Crystal & Space group & Method & Cell volume per atom [Å^3/atom] \\
\hline
tetragonal BaCa$_{2}$BiAs (barium calcium bismuth arsenide) & P4mm & r²SCAN+rVV10 & 39.9 \\